Relaxed structures from a DFT study of a Ga vacancy near the interface of Al2SiO5 on GaN(0001)

They can include metastable forms and reference structures, such as a clean host or a free molecule. Learned potentials proposed many of the starting structures, and made any amorphous part.

A periodic cell (Al30Ga74H4N75O76Si15, charge -1), relaxed in r2SCAN:
274
Lattice="11.4785 0 0 -0.4415 11.47 0 0.5053 -0.5656 23.5528" pbc="T T T"
N 3.595 0.92 0.015
N 7.242 8.604 0.041
N 0.997 10.128 0.025
N 0.476 1.658 0.05
N 2.702 3.959 0.075
N 8.082 5.55 0.074
N 10.287 7.842 0.059
N 9.387 10.867 0.072
Ga 8.466 0.72 0.509
Ga 5.393 1.495 0.487
Ga 3.644 7.529 0.546
Ga 7.579 3.731 0.556
Ga 4.516 4.512 0.576
Ga 1.422 5.288 0.629
Ga 9.884 5.999 0.615
Ga 6.702 6.822 0.628
Ga 5.851 9.83 0.567
Ga 2.821 10.549 0.582
Ga 2.251 2.188 0.688
Ga 10.699 2.997 0.655
Ga 0.592 8.326 0.658
Ga 8.943 9.078 0.726
Ga -0.323 11.375 0.717
N 8.483 0.684 2.484
N 5.416 1.448 2.451
N 7.613 3.737 2.517
N 4.527 4.493 2.532
N 3.622 7.552 2.534
N 5.85 9.88 2.529
N 2.758 10.601 2.528
N 2.307 2.182 2.605
N 10.706 2.975 2.589
N 1.431 5.287 2.568
N 9.835 6.033 2.57
N 6.73 6.808 2.581
N 0.569 8.321 2.587
N 8.954 9.096 2.639
N -0.334 11.368 2.623
Ga 6.719 0.191 3.175
Ga 3.658 0.914 3.191
Ga 8.931 2.465 3.186
Ga 5.842 3.225 3.16
Ga 2.764 3.982 3.212
Ga 11.155 4.758 3.223
Ga 8.054 5.523 3.187
Ga 4.95 6.277 3.18
Ga 1.889 7.045 3.242
Ga 10.281 7.811 3.237
Ga 7.16 8.593 3.209
Ga 4.078 9.338 3.182
Ga 1.01 10.109 3.236
Ga 9.368 10.897 3.235
Ga 0.558 1.693 3.286
N 6.742 0.186 5.134
N 3.78 0.791 5.062
N 8.923 2.472 5.14
N 5.849 3.238 5.118
N 2.803 4.166 5.09
N 8.057 5.529 5.145
N 4.97 6.304 5.135
N 4.074 9.333 5.143
N 0.378 1.633 5.157
N 11.145 4.76 5.166
N 1.864 7.065 5.186
N 10.269 7.824 5.183
N 7.158 8.597 5.16
N 0.986 10.108 5.183
N 9.357 10.871 5.177
Ga 11.588 -0.086 5.847
Ga 8.501 0.696 5.798
Ga 5.375 1.473 5.778
Ga 10.72 2.977 5.809
Ga 7.602 3.743 5.774
Ga 4.508 4.5 5.78
Ga 1.438 5.239 5.811
Ga 9.827 6.032 5.787
Ga 6.719 6.804 5.774
Ga 3.641 7.553 5.799
Ga 0.555 8.34 5.838
Ga 8.926 9.093 5.803
Ga 5.825 9.875 5.785
Ga 2.742 10.639 5.819
N 5.383 1.466 7.726
N 7.597 3.738 7.728
N 4.506 4.519 7.731
N 9.832 6.04 7.732
N 6.707 6.801 7.726
N 3.644 7.563 7.746
N 5.825 9.872 7.742
N 11.559 -0.103 7.811
N 8.5 0.689 7.751
N 10.686 2.985 7.755
N 1.43 5.284 7.755
N 0.566 8.36 7.792
N 8.928 9.091 7.758
N 2.744 10.612 7.784
N 2.289 2.212 8.042
Ga 6.712 0.203 8.34
Ga 8.052 5.537 8.315
Ga 3.625 0.934 8.387
Ga 0.524 1.7 8.393
Ga 8.932 2.478 8.379
Ga 5.812 3.25 8.363
Ga 2.747 3.997 8.381
Ga 11.155 4.758 8.371
Ga 4.943 6.281 8.402
Ga 1.889 7.058 8.396
Ga 10.274 7.825 8.374
Ga 7.151 8.584 8.364
Ga 4.065 9.332 8.422
Ga 9.348 10.867 8.434
Ga 0.991 10.145 8.48
N 8.071 5.553 10.245
N 6.712 0.229 10.268
N 8.936 2.495 10.344
N 5.809 3.269 10.314
N 11.164 4.758 10.328
N 1.895 7.062 10.334
N 10.304 7.817 10.316
N 7.141 8.572 10.307
N 3.651 0.897 10.398
N 0.467 1.685 10.393
N 2.744 4.034 10.386
N 4.94 6.266 10.365
N 4.07 9.298 10.38
N 9.302 10.852 10.421
N 0.978 10.172 10.504
Ga 2.282 2.205 10.823
Ga 5.399 1.466 10.935
Ga 7.589 3.798 10.853
Ga 9.829 6.043 10.862
Ga 6.714 6.784 10.892
Ga 5.84 9.889 10.893
Ga 8.436 0.716 10.966
Ga 10.689 3.006 10.988
Ga 4.494 4.514 11.046
Ga 1.436 5.304 10.97
Ga 0.583 8.327 10.952
Ga 8.903 9.017 11.018
Ga 11.48 -0.065 11.062
Ga 3.641 7.527 11.116
Ga 2.82 10.593 11.122
H 9.001 8.639 12.498
O 6.013 10.348 12.607
O 2.232 2.1 12.723
O 7.567 3.841 12.706
O 9.787 5.686 12.715
O 6.834 6.417 12.684
O 8.344 1.094 12.841
O 5.453 1.822 12.8
O 0.96 8.181 12.77
O 11.083 0.369 12.926
O 11.088 3.165 12.904
O 4.169 4.17 12.924
O 1.183 5.465 12.878
O 3.574 7.085 12.902
O 3.307 10.402 12.894
Al 7.104 2.27 13.407
Al 0.624 1.786 13.498
Al 11.138 4.84 13.491
Al 8.183 5.437 13.507
Al 3.854 2.249 13.585
Al 2.152 6.671 13.793
Al 9.504 0.198 13.893
O 8.138 10.105 14.019
Si 6.449 10.089 14.097
Si 0.551 8.829 14.195
Al 6.345 7.053 14.287
O 1.325 10.221 14.448
Si 2.87 10.797 14.376
Si 4.277 4.77 14.453
O 10.493 8.882 14.493
O 3.461 0.896 14.63
O 8.121 7.045 14.627
O 5.94 8.661 14.635
O 8.734 4.491 14.89
O 5.557 5.608 14.86
Al 8.829 8.643 14.851
O 7.105 2.408 15.08
O 4.078 3.254 15.136
O 2.949 5.523 15.107
O 1.162 7.554 15.098
O 6.469 -0.271 15.16
O 0.791 1.734 15.178
O 11.186 5.256 15.271
O 9.727 0.758 15.481
O 3.546 10.284 15.846
Si 9.755 4.765 16.031
Al 0.096 6.762 16.438
O 8.626 9.247 16.424
Al 5.604 -0.364 16.648
Al 1.051 0.82 16.556
Si 6.661 2.443 16.572
Al 3.611 2.411 16.742
O 5.292 1.528 16.837
O 10.104 3.372 16.847
O 0.751 10.576 16.878
Al 9.484 1.393 17.017
O 1.775 3.52 16.959
Al 2.781 5.057 16.965
O 9.691 6.119 16.964
O 6.6 3.898 17.217
O 2.676 0.983 17.292
O 1.46 6.187 17.425
O 11.153 8.149 17.418
Al 2.649 10.645 17.392
O 7.759 1.604 17.518
Al 0.238 3.245 17.689
O 3.888 6.618 17.69
O 6.71 6.788 17.73
O 4.002 3.892 17.752
Si 8.142 9.711 17.836
O 6.527 10.138 17.76
O 11.311 1.396 17.875
Si 0.384 9.428 17.98
O 9.356 -0.269 18.244
Al 8.43 6.739 18.232
O 2.02 9.063 18.2
O 4.204 10.815 18.217
Si 5.319 6.902 18.52
Al 2.409 7.331 18.453
Al 5.558 4.083 18.594
O 8.438 8.45 18.825
O 11.318 4.107 19.145
Al 5.437 10.068 19.217
O 11.233 10.204 19.212
Al 10.745 0.164 19.25
O 8.824 5.305 19.27
O 4.963 8.309 19.27
Al 7.546 1.726 19.38
O 9.174 2.537 19.397
O 5.381 5.587 19.545
O 6.206 2.817 19.631
Si 9.761 4.079 19.647
O 7.088 0.082 19.967
O 2.066 6.957 20.055
O 10.685 0.903 20.904
O 5.353 10.019 21.079
O 1.746 -0.38 21.286
O 7.686 1.985 21.325
O 1.423 2.56 21.293
O 10.123 3.795 21.274
O 2.331 4.721 21.298
O 9.389 7.299 21.293
O 6.361 7.494 21.335
O 2.933 9.041 21.349
O 8.045 9.85 21.331
O 4.618 2.62 21.401
O 0.237 8.636 21.438
Si 6.253 2.937 21.509
O 6.711 4.481 21.485
Al 5.678 5.873 21.508
O 0.269 6.01 21.459
Si 2.432 6.348 21.495
O 4.06 6.675 21.492
Al 4.612 8.432 21.528
Si 6.759 10.796 21.477
Al 9.447 2.132 21.559
Al 0.463 4.225 21.567
Al 7.934 8.135 21.696
Al 0.84 0.984 21.754
Al 3.055 3.201 21.786
Si 1.522 9.583 21.807
Si 10.875 7.307 21.855
H 4.049 0.357 22.547
H 8.547 4.997 22.607
H 9.895 10.225 22.606
N 7.187 -0.344 23.245
N 9.474 1.927 23.44
N 6.326 2.691 23.399
N 2.32 6.517 23.362
N 11.696 4.162 23.504
N 5.482 5.714 23.52
N 4.637 8.73 23.486

A periodic cell (Al30Ga74H4N75O76Si15, charge +1), relaxed in r2SCAN:
274
Lattice="11.4785 0 0 -0.4415 11.47 0 0.5053 -0.5656 23.5528" pbc="T T T"
N 0.469 1.657 0.032
N 7.247 8.601 0.035
N 0.999 10.131 0.032
N 2.702 3.966 0.05
N 8.071 5.55 0.069
N 10.289 7.849 0.052
N 9.395 10.87 0.083
Ga 8.468 0.721 0.491
Ga 5.407 1.479 0.47
Ga 2.294 2.141 0.537
Ga 7.577 3.73 0.538
Ga 4.515 4.505 0.548
Ga 3.644 7.527 0.517
Ga 10.695 3.013 0.608
Ga 1.409 5.291 0.584
Ga 9.873 6.009 0.576
Ga 6.698 6.827 0.61
Ga 0.591 8.326 0.644
Ga 5.856 9.829 0.55
Ga 2.837 10.531 0.555
Ga 8.941 9.078 0.711
Ga -0.316 11.375 0.701
N 5.437 1.433 2.438
N 2.381 2.109 2.433
N 8.496 0.689 2.481
N 7.615 3.738 2.517
N 9.807 6.06 2.542
N 3.617 7.541 2.525
N 5.852 9.879 2.522
N 2.771 10.579 2.508
N 10.719 2.992 2.58
N 4.501 4.471 2.57
N 1.42 5.266 2.567
N 6.713 6.808 2.577
N 0.567 8.318 2.588
N 8.955 9.115 2.636
N -0.313 11.397 2.657
Ga 2.731 3.891 2.993
Ga 0.64 1.73 3.065
Ga 5.848 3.197 3.133
Ga 4.937 6.275 3.146
Ga 6.731 0.182 3.173
Ga 3.698 0.872 3.194
Ga 8.938 2.463 3.153
Ga 11.107 4.805 3.193
Ga 8.037 5.531 3.169
Ga 1.894 7.037 3.21
Ga 10.272 7.826 3.221
Ga 7.155 8.598 3.186
Ga 4.086 9.326 3.175
Ga 1.039 10.103 3.21
Ga 9.369 10.911 3.211
N 0.968 2.656 4.878
N 1.83 3.547 4.862
N 6.772 0.187 5.133
N 3.722 0.844 5.061
N 8.998 2.462 5.122
N 5.87 3.202 5.104
N 11.007 4.899 5.148
N 8.003 5.537 5.135
N 4.921 6.267 5.12
N 7.149 8.605 5.144
N 4.072 9.304 5.139
N 1.875 6.995 5.167
N 10.257 7.877 5.176
N 1.019 10.09 5.169
N 9.397 10.921 5.169
Ga 8.497 0.705 5.818
Ga 5.338 1.418 5.771
Ga 10.665 3.141 5.837
Ga 7.652 3.727 5.769
Ga 1.274 5.295 5.849
Ga 9.727 6.125 5.804
Ga 6.703 6.834 5.772
Ga 3.631 7.558 5.816
Ga 0.572 8.289 5.833
Ga 8.891 9.104 5.805
Ga 5.812 9.885 5.781
Ga 2.794 10.676 5.81
Ga 4.84 4.558 5.89
Ga 11.097 11.036 5.972
N 5.381 1.455 7.72
N 10.693 2.986 7.739
N 7.597 3.733 7.716
N 4.498 4.506 7.729
N 1.419 5.273 7.748
N 9.809 6.055 7.738
N 6.686 6.798 7.716
N 5.823 9.868 7.736
N 11.563 -0.109 7.819
N 8.501 0.692 7.756
N 3.634 7.556 7.751
N 0.564 8.356 7.78
N 8.922 9.104 7.752
N 2.751 10.609 7.779
N 2.292 2.201 7.932
Ga 6.703 0.197 8.348
Ga 8.033 5.536 8.332
Ga 3.606 0.947 8.389
Ga 0.562 1.717 8.401
Ga 8.932 2.473 8.399
Ga 5.822 3.209 8.39
Ga 2.72 3.951 8.392
Ga 11.133 4.771 8.401
Ga 4.929 6.295 8.437
Ga 1.886 7.055 8.417
Ga 10.267 7.835 8.39
Ga 7.14 8.585 8.374
Ga 4.065 9.336 8.432
Ga 1.029 10.131 8.514
Ga 9.322 10.871 8.474
N 8.063 5.549 10.248
N 6.713 0.225 10.268
N 8.937 2.494 10.346
N 5.806 3.264 10.32
N 11.158 4.757 10.331
N 1.886 7.054 10.337
N 10.3 7.817 10.318
N 7.138 8.566 10.306
N 3.648 0.891 10.401
N 0.467 1.682 10.38
N 2.74 4.028 10.379
N 4.934 6.258 10.373
N 4.069 9.29 10.383
N 9.302 10.85 10.431
N 0.978 10.167 10.504
Ga 2.284 2.196 10.841
Ga 7.586 3.796 10.873
Ga 9.821 6.043 10.879
Ga 6.71 6.78 10.911
Ga 5.838 9.884 10.905
Ga 8.429 0.713 10.983
Ga 5.394 1.453 10.95
Ga 10.689 3 11.007
Ga 1.433 5.297 10.992
Ga 0.576 8.322 10.968
Ga 8.897 9.013 11.031
Ga 11.483 -0.063 11.077
Ga 4.486 4.506 11.066
Ga 3.632 7.525 11.132
Ga 2.826 10.592 11.139
H 8.995 8.633 12.505
O 6.033 10.36 12.606
O 2.23 2.096 12.726
O 7.567 3.834 12.716
O 9.783 5.68 12.718
O 6.832 6.407 12.692
O 8.354 1.089 12.845
O 5.458 1.818 12.804
O 0.956 8.18 12.768
O 11.091 0.367 12.925
O 11.089 3.16 12.902
O 4.164 4.16 12.931
O 1.173 5.456 12.885
O 3.565 7.062 12.902
O 3.315 10.372 12.9
Al 7.108 2.259 13.419
Al 0.626 1.785 13.514
Al 11.127 4.833 13.514
Al 8.184 5.43 13.529
Al 3.854 2.238 13.595
Al 2.154 6.649 13.813
Al 9.511 0.186 13.902
O 8.145 10.096 14.03
Si 6.456 10.086 14.101
Si 0.551 8.822 14.198
Al 6.341 7.046 14.297
Si 2.874 10.78 14.382
Si 4.279 4.756 14.465
O 10.491 8.869 14.489
O 1.326 10.211 14.451
O 3.462 0.88 14.622
O 8.117 7.03 14.635
O 5.935 8.658 14.623
O 8.773 4.472 14.89
O 5.56 5.595 14.864
Al 8.831 8.628 14.864
O 7.125 2.406 15.087
O 4.082 3.24 15.142
O 2.95 5.508 15.117
O 1.166 7.548 15.097
O 6.476 -0.271 15.16
O 0.802 1.756 15.19
O 11.197 5.258 15.287
O 9.745 0.764 15.478
O 3.554 10.279 15.852
Si 9.767 4.768 16.053
Al 0.098 6.77 16.441
O 8.623 9.221 16.438
Al 5.611 -0.371 16.648
Al 1.067 0.853 16.575
Si 6.683 2.446 16.578
O 5.316 1.529 16.847
Al 3.646 2.408 16.759
O 10.109 3.395 16.905
O 0.755 10.605 16.886
Al 9.501 1.38 17.019
O 1.76 3.53 17.011
Al 2.772 5.054 16.98
O 9.69 6.131 16.969
O 6.622 3.902 17.221
O 2.697 0.996 17.3
O 1.458 6.195 17.433
O 11.156 8.167 17.406
Al 2.654 10.655 17.395
O 7.784 1.614 17.528
O 4.017 3.899 17.749
O 3.889 6.628 17.698
O 6.703 6.801 17.734
Al 11.715 3.26 17.756
Si 8.14 9.707 17.842
O 6.526 10.133 17.757
O 11.309 1.405 17.898
Si 0.388 9.442 17.974
O 9.362 -0.273 18.235
Al 8.425 6.753 18.228
O 2.023 9.076 18.195
O 4.209 10.82 18.221
Al 2.408 7.347 18.443
Si 5.316 6.911 18.526
Al 5.572 4.092 18.588
O 8.429 8.456 18.847
Al 10.746 0.151 19.249
O 11.323 4.103 19.241
Al 5.441 10.074 19.217
O 11.241 10.2 19.221
O 8.813 5.318 19.272
O 4.96 8.31 19.302
Al 7.542 1.719 19.375
O 9.16 2.546 19.459
O 6.21 2.821 19.634
O 5.386 5.59 19.55
Si 9.734 4.097 19.68
O 7.103 0.072 19.956
O 2.071 6.986 20.05
O 10.676 0.901 20.901
O 5.362 10.026 21.086
O 1.757 -0.372 21.291
O 7.659 1.956 21.346
O 1.421 2.561 21.278
O 10.082 3.825 21.312
O 2.323 4.729 21.268
O 9.394 7.289 21.291
O 6.366 7.485 21.34
O 8.062 9.853 21.34
O 4.615 2.615 21.401
O 0.234 8.653 21.442
O 2.94 9.044 21.367
Al 9.428 2.139 21.531
Si 6.247 2.93 21.492
Al 0.449 4.231 21.488
O 6.71 4.472 21.497
Al 5.677 5.865 21.483
O 0.289 6.028 21.458
Si 2.422 6.354 21.479
O 4.057 6.667 21.501
Al 4.623 8.426 21.495
Si 6.774 10.798 21.469
Al 0.829 0.985 21.726
Al 3.052 3.214 21.746
Al 7.941 8.134 21.675
Si 10.879 7.318 21.843
Si 1.526 9.59 21.801
H 4.138 0.271 22.466
H 8.528 4.991 22.601
H 9.91 10.228 22.616
N 7.203 -0.352 23.246
N 9.471 1.929 23.432
N 6.321 2.685 23.412
N 2.318 6.516 23.361
N 4.14 0.314 23.486
N 11.69 4.172 23.477
N 5.48 5.704 23.53
N 4.649 8.717 23.474

A periodic cell (Al30Ga74H4N75O76Si15, charge +1), relaxed in r2SCAN:
274
Lattice="11.4785 0 0 -0.4415 11.47 0 0.5053 -0.5656 23.5528" pbc="T T T"
N 0.457 1.659 0.028
N 2.704 3.976 0.046
N 0.996 10.136 0.041
N 8.075 5.555 0.086
N 10.285 7.848 0.069
N 7.24 8.608 0.054
N 9.381 10.872 0.088
Ga 8.458 0.726 0.501
Ga 5.387 1.494 0.48
Ga 7.574 3.733 0.546
Ga 3.641 7.536 0.533
Ga 2.249 2.185 0.575
Ga 10.69 3.004 0.627
Ga 4.51 4.517 0.564
Ga 1.42 5.292 0.607
Ga 9.881 6.003 0.6
Ga 6.696 6.83 0.63
Ga 5.851 9.835 0.564
Ga 2.822 10.552 0.571
Ga 0.589 8.329 0.653
Ga 8.939 9.081 0.729
Ga -0.329 11.381 0.706
N 8.468 0.689 2.494
N 5.387 1.45 2.475
N 2.299 2.185 2.478
N 7.611 3.735 2.523
N 3.618 7.567 2.545
N 5.845 9.885 2.538
N 10.71 2.971 2.587
N 4.506 4.49 2.553
N 1.44 5.275 2.575
N 9.833 6.035 2.567
N 6.719 6.809 2.596
N 0.572 8.322 2.595
N 2.757 10.631 2.551
N -0.334 11.386 2.637
N 8.952 9.106 2.653
Ga 3.61 0.961 3.124
Ga 5.843 3.229 3.149
Ga 2.744 3.936 3.114
Ga 6.702 0.195 3.168
Ga 0.591 1.713 3.178
Ga 8.933 2.465 3.17
Ga 11.149 4.763 3.197
Ga 8.051 5.525 3.177
Ga 4.937 6.281 3.169
Ga 1.891 7.04 3.228
Ga 10.278 7.813 3.227
Ga 7.155 8.597 3.208
Ga 4.074 9.353 3.173
Ga 1.008 10.108 3.222
Ga 9.361 10.909 3.225
N 6.654 0.223 5.142
N 3.388 1.169 5.112
N 0.887 1.783 5.146
N 9.011 2.457 5.138
N 5.857 3.231 5.117
N 2.673 3.641 5.103
N 11.154 4.751 5.149
N 8.051 5.522 5.139
N 4.896 6.243 5.141
N 1.879 6.975 5.184
N 10.271 7.826 5.176
N 7.147 8.604 5.167
N 4.029 9.413 5.151
N 0.989 10.096 5.177
N 9.412 10.945 5.181
N 2.329 2.208 5.606
Ga 0.181 -0.056 5.838
Ga 8.472 0.706 5.793
Ga 5.306 1.511 5.786
Ga 10.801 2.973 5.792
Ga 7.638 3.728 5.764
Ga 4.481 4.426 5.776
Ga 1.441 5.159 5.8
Ga 9.822 6.032 5.774
Ga 6.692 6.783 5.763
Ga 3.627 7.577 5.795
Ga 0.565 8.301 5.825
Ga 8.941 9.117 5.792
Ga 5.81 9.883 5.79
Ga 2.697 10.696 5.831
N 8.478 0.691 7.737
N 5.3 1.475 7.726
N 10.774 2.941 7.734
N 7.616 3.716 7.715
N 4.453 4.462 7.721
N 1.467 5.195 7.74
N 9.842 6.023 7.715
N 6.69 6.783 7.711
N 3.637 7.576 7.737
N 8.94 9.105 7.742
N 5.813 9.876 7.738
N 11.61 -0.051 7.792
N 0.58 8.338 7.775
N 2.727 10.684 7.785
Ga 6.682 0.207 8.338
Ga 8.052 5.528 8.305
Ga 7.149 8.581 8.35
Ga 8.971 2.461 8.371
Ga 5.824 3.244 8.37
Ga 2.73 3.881 8.449
Ga 11.161 4.744 8.369
Ga 4.92 6.265 8.393
Ga 1.898 7.021 8.389
Ga 10.275 7.818 8.361
Ga 4.056 9.352 8.425
Ga 9.358 10.889 8.417
Ga 3.544 1.004 8.47
Ga 0.653 1.72 8.452
Ga 0.989 10.129 8.483
N 8.073 5.545 10.226
N 6.703 0.232 10.255
N 8.958 2.489 10.326
N 5.815 3.263 10.31
N 11.168 4.747 10.312
N 4.933 6.25 10.347
N 1.89 7.038 10.316
N 10.303 7.808 10.292
N 7.139 8.567 10.287
N 3.631 0.912 10.433
N 0.509 1.688 10.406
N 2.742 3.995 10.408
N 4.06 9.298 10.373
N 9.313 10.86 10.391
N 0.976 10.162 10.488
Ga 7.603 3.791 10.85
Ga 9.828 6.037 10.855
Ga 6.714 6.776 10.881
Ga 0.577 8.311 10.944
Ga 5.84 9.883 10.889
Ga 8.436 0.711 10.956
Ga 5.405 1.464 10.956
Ga 2.286 2.204 10.955
Ga 10.696 3.003 11.002
Ga 1.428 5.295 10.984
Ga 8.906 9.019 10.994
Ga 11.484 -0.074 11.069
Ga 4.509 4.507 11.07
Ga 3.634 7.516 11.108
Ga 2.811 10.577 11.142
H 9.018 8.674 12.475
O 6.026 10.364 12.59
O 7.577 3.828 12.696
O 9.789 5.678 12.697
O 6.829 6.399 12.665
O 0.956 8.185 12.748
O 8.35 1.084 12.822
O 5.459 1.816 12.809
O 2.228 2.098 12.802
O 11.086 0.366 12.917
O 11.091 3.157 12.901
O 4.17 4.156 12.932
O 1.176 5.452 12.877
O 3.564 7.061 12.882
O 3.314 10.402 12.9
Al 7.119 2.261 13.413
Al 0.602 1.778 13.545
Al 11.125 4.835 13.508
Al 8.187 5.431 13.507
Al 3.873 2.228 13.631
Al 2.161 6.643 13.806
Al 9.497 0.177 13.887
O 8.133 10.088 14.015
Si 6.444 10.082 14.086
Si 0.55 8.818 14.181
Al 6.342 7.045 14.271
O 1.327 10.205 14.445
Si 2.874 10.777 14.393
Si 4.287 4.756 14.466
O 10.489 8.872 14.472
O 8.117 7.034 14.606
O 5.92 8.652 14.597
O 3.471 0.874 14.655
O 8.777 4.476 14.869
O 5.57 5.596 14.851
Al 8.831 8.628 14.852
O 6.464 -0.278 15.149
O 7.119 2.409 15.082
O 2.958 5.51 15.113
O 1.162 7.541 15.079
O 0.78 1.741 15.216
O 4.094 3.244 15.155
O 11.197 5.256 15.281
O 9.719 0.765 15.459
O 3.552 10.263 15.857
Si 9.763 4.764 16.042
Al 0.101 6.766 16.435
O 8.619 9.22 16.425
Al 5.615 -0.375 16.65
Al 1.076 0.846 16.599
Si 6.684 2.446 16.578
O 5.319 1.526 16.849
Al 3.648 2.407 16.777
O 10.106 3.383 16.88
O 0.764 10.597 16.886
Al 9.501 1.377 17.007
O 1.769 3.526 17.003
Al 2.779 5.054 16.985
O 9.685 6.124 16.962
O 6.62 3.903 17.217
O 2.702 0.992 17.319
O 1.461 6.195 17.428
O 11.157 8.165 17.394
Al 2.659 10.645 17.404
O 7.786 1.616 17.526
Al 11.711 3.258 17.735
O 3.89 6.625 17.706
O 6.704 6.798 17.734
O 4.019 3.9 17.76
Si 8.142 9.706 17.833
O 6.528 10.136 17.752
O 11.306 1.402 17.897
Si 0.388 9.436 17.974
O 9.364 -0.276 18.224
Al 8.426 6.749 18.23
O 2.022 9.069 18.203
O 4.214 10.817 18.222
Si 5.319 6.913 18.532
Al 2.408 7.341 18.453
Al 5.58 4.099 18.594
O 8.434 8.457 18.837
O 11.314 4.111 19.205
Al 5.447 10.077 19.221
O 11.236 10.196 19.216
Al 10.741 0.149 19.251
O 8.813 5.32 19.278
O 4.968 8.315 19.299
Al 7.542 1.722 19.378
O 9.157 2.55 19.462
O 6.214 2.827 19.636
O 5.392 5.596 19.558
Si 9.741 4.099 19.678
O 7.1 0.072 19.956
O 2.064 6.982 20.059
O 10.673 0.9 20.901
O 5.354 10.035 21.092
O 1.752 -0.374 21.292
O 7.656 1.954 21.349
O 1.42 2.565 21.283
O 10.098 3.82 21.308
O 2.322 4.733 21.281
O 9.386 7.3 21.306
O 4.615 2.604 21.402
O 6.36 7.498 21.355
O 2.936 9.044 21.373
O 8.05 9.862 21.355
Al 9.428 2.14 21.535
Si 6.244 2.93 21.501
Al 0.454 4.233 21.53
O 6.703 4.474 21.509
Al 5.678 5.874 21.501
O 0.277 6.025 21.471
Si 2.425 6.357 21.491
O 4.058 6.676 21.506
Al 4.618 8.435 21.513
O 0.23 8.651 21.456
Si 6.762 10.809 21.48
Al 0.827 0.988 21.727
Al 3.055 3.215 21.749
Al 7.934 8.143 21.698
Si 1.522 9.591 21.81
Si 10.873 7.317 21.859
H 4.091 0.314 22.511
H 8.538 5.003 22.618
H 9.887 10.229 22.622
N 7.184 -0.343 23.262
N 9.465 1.931 23.435
N 6.317 2.691 23.42
N 2.318 6.52 23.37
N 4.108 0.344 23.532
N 11.696 4.167 23.499
N 5.479 5.718 23.537
N 4.636 8.735 23.497
